First-principles data

| compound | symmetry | method | theoretical band gap [eV] |
|---|---|---|---|
| Si9C9F | P3m1 | HSE06 | 1.82 |